DFT results

AgScSe2 (space group P-3m1)
functional: DD-RSH-CAM with spin-orbit coupling
calculated excess of the least direct gap over the band gap by DD-RSH-CAM: 0.87 eV

Nd4Au5Zn3 (space group Pm), neutral point defect Va_Zn, Zn-rich
functional: DFT (r2SCAN)
formation energy: 1.10 eV

InTa7O19 (space group P-6c2)
functional: DFT (r2SCAN)
net magnetic moment: 0.00 μB per atom

SrCd2Sb2 (space group P-3m1)
functional: r2SCAN+rVV10
shear modulus: 21 GPa
Young's modulus: 54 GPa

Ba3(PO4)2 (space group R-3m), no spin
functional: DFT (r2SCAN)
formation energy: -3.15 eV per atom
experiment: Ba3(PO4)2 (R-3m): formation enthalpy -4174 kJ/mol (298.15 K)

alpha-Cu(H2PO2)2
functional: hybrid DFT (HSE06)
calculated band gap: 4.21 eV

Mg3Se2S (space group Cc)
functional: DFT (r2SCAN)
formation energy: -1.52 eV per atom

Ca3PbSe4 (space group R-3m)
functional: r2SCAN+rVV10
density: 5.01 g/cm³
energy above competing phases: 13 meV/atom
cohesive energy: 4.48 eV/atom

Cs3As2Br9 (space group P-3m1)
functional: r2SCAN+rVV10
density: 4.46 g/cm³
energy above competing phases: -55 meV/atom
cohesive energy: 2.80 eV/atom

MgSnO3 (space group R3c)
functional: G₀W₀@r2SCAN, before the exciton
calculated band gap by G0W0, before the exciton: 4.87 eV

Ti6C5F (space group C2/m)
functional: DFT (r2SCAN)
density: 4.87 g/cm³
cohesive energy: 6.86 eV/atom
states at Fermi level: 0.323 per eV per atom

Ti4AlC3 (space group P6_3/mmc)
functional: DFT (r2SCAN)
volume: 12.1 Å³ per atom